atomic P on the N-terminated ε-TaN(10-11) surface, 1.2 P atoms/nm², most stable site by rev-vdW-DF2 -> P height above the topmost atoms of the clean surface 0.95 Å, distance between P and the closest Ta atom 2.50 Å, distance between P and the closest N atom 2.88 Å, Bader charge on P -0.94 e